Within r2SCAN, BaCoRuAs$_2$ (space group I$\bar{4}$m2, tetragonal) is found to have a resistivity times mean free path along worst axis of 41.0 ×10⁻¹⁶ Ω m².

Within r2SCAN, La4CoRu (space group P21/c) is found to have a resistivity times mean free path along worst axis of 57.2 ×10⁻¹⁶ Ω m².

V$_2$Pd$_8$Ge (space group Immm, orthorhombic) was studied in r2SCAN, where its resistivity times mean free path along worst axis equals 41.5 ×10⁻¹⁶ Ω m².

Within r2SCAN, ScZr$_2$AlN (space group P4/mmm, tetragonal) is found to have a resistivity times mean free path along worst axis of 15.8 ×10⁻¹⁶ Ω m².

Y$_2$CoAgC (space group P4/mmm, tetragonal) was studied in r2SCAN, where its resistivity times mean free path along worst axis equals 22.2 ×10⁻¹⁶ Ω m².

Within r2SCAN, ordered LaRh$_2$Ge$_{1.5}$Si$_{0.5}$ (space group P$\bar{4}$m2, tetragonal) is found to have a resistivity times mean free path along worst axis of 38.6 ×10⁻¹⁶ Ω m².

Within r2SCAN, Ta$_2$Mn$_3$Sn (space group P6$_3$/mmc, hexagonal) is found to have a resistivity times mean free path along worst axis of 39.7 ×10⁻¹⁶ Ω m².

Within r2SCAN, Gd$_3$Mg$_2$Au$_3$In (space group Amm2, orthorhombic) is found to have a resistivity times mean free path along worst axis of 41.5 ×10⁻¹⁶ Ω m².

Pd$_6$CuIn (space group P4/mmm, tetragonal) was studied in r2SCAN, where its resistivity times mean free path along worst axis equals 9.29 ×10⁻¹⁶ Ω m².

Within r2SCAN, Ni$_8$Ga$_2$Si (space group C2/m, monoclinic) is found to have a resistivity times mean free path along worst axis of 9.96 ×10⁻¹⁶ Ω m².

SrCuAlGe$_2$ (space group I$\bar{4}$m2, tetragonal) was studied in r2SCAN, where its resistivity times mean free path along worst axis equals 27.7 ×10⁻¹⁶ Ω m².

Within r2SCAN, ScCu$_3$Ge$_2$ (space group C2/m, monoclinic) is found to have a resistivity times mean free path along worst axis of 34.6 ×10⁻¹⁶ Ω m².

Within r2SCAN, MnPdPtGa (space group I$\bar{4}$m2, tetragonal) is found to have a resistivity times mean free path along worst axis of 39.8 ×10⁻¹⁶ Ω m².

La$_4$BiSbS$_2$ (space group P2/m, monoclinic) was studied in r²SCAN+rVV10, where its resistivity times mean free path along worst axis equals 27.5 ×10⁻¹⁶ Ω m².

ThGa$_2$ (space group I4$_1$/amd, tetragonal) was studied in r2SCAN, where its resistivity times mean free path along worst axis equals 84.3 ×10⁻¹⁶ Ω m².

CaPtRhO$_6$ (space group P$\bar{3}$1c, trigonal) was studied in r2SCAN, where its resistivity times mean free path along worst axis equals 167 ×10⁻¹⁶ Ω m² and its spin polarisation of current equals -100 %.

Within r2SCAN, SrCaZn (space group P4/mmm) is found to have a resistivity times mean free path along worst axis of 20.1 ×10⁻¹⁶ Ω m².

Ca2Cu3AgP4 (space group P-4m2) was studied in r2SCAN, where its resistivity times mean free path along worst axis equals 55.8 ×10⁻¹⁶ Ω m².

Within r2SCAN, SrMgZn (space group P4/nmm, tetragonal) is found to have a resistivity times mean free path along worst axis of 46.9 ×10⁻¹⁶ Ω m².

Mg2Au5 (space group C2/c) was studied in r2SCAN, where its resistivity times mean free path along worst axis equals 15.9 ×10⁻¹⁶ Ω m².

Within r2SCAN, BaMgPdZn$_2$ (space group Imm2, orthorhombic) is found to have a resistivity times mean free path along worst axis of 19.9 ×10⁻¹⁶ Ω m².

Within r2SCAN, BaIrInGe (space group P4/nmm, tetragonal) is found to have a resistivity times mean free path along worst axis of 193 ×10⁻¹⁶ Ω m².

Cu$_8$Ga$_2$Al (space group C2/m, monoclinic) was studied in r2SCAN, where its resistivity times mean free path along worst axis equals 9.69 ×10⁻¹⁶ Ω m².

Within r2SCAN, CuMnAsS4 (space group Imma) is found to have a resistivity times mean free path along worst axis of 45.3 ×10⁻¹⁶ Ω m² and a spin polarisation of current of 93 %.

Ti$_3$NiIr$_2$GaAl$_2$ (space group Amm2, orthorhombic) was studied in r2SCAN, where its resistivity times mean free path along worst axis equals 165 ×10⁻¹⁶ Ω m².

Within r2SCAN, ordered Ba$_{0.25}$Ca$_{0.75}$Pd$_2$ (space group P3m1, trigonal) is found to have a resistivity times mean free path along worst axis of 55.5 ×10⁻¹⁶ Ω m².

Nb$_5$In (space group Cmmm, orthorhombic) was studied in r2SCAN, where its resistivity times mean free path along worst axis equals 15.1 ×10⁻¹⁶ Ω m².

Er$_2$NiAs$_2$ (space group P6$_3$/mmc, hexagonal) was studied in r2SCAN, where its resistivity times mean free path along worst axis equals 64.2 ×10⁻¹⁶ Ω m².

Within r²SCAN+rVV10, Y$_8$C$_3$S (space group R$\bar{3}$m, rhombohedral) is found to have a resistivity times mean free path along worst axis of 70.6 ×10⁻¹⁶ Ω m² and a spin polarisation of current of 1 %.

ordered Mg$_{0.5}$Zn$_{2.5}$Rh$_2$ (space group C2/m, monoclinic) was studied in r2SCAN, where its resistivity times mean free path along worst axis equals 22.2 ×10⁻¹⁶ Ω m².

Within r2SCAN, Ti$_2$Fe$_2$IrPdAl$_2$ (space group P$\bar{4}$m2, tetragonal) is found to have a resistivity times mean free path along worst axis of 24.6 ×10⁻¹⁶ Ω m².

Within r²SCAN+rVV10, La2YSe3 (space group Fddd) is found to have a resistivity times mean free path along worst axis of 16.0 ×10⁻¹⁶ Ω m².